First-principles data

r2SCAN meta-GGA run on palmierite-type Sr3V2O8, (0001) facet finished: surface energy σ = 0.81 J/m²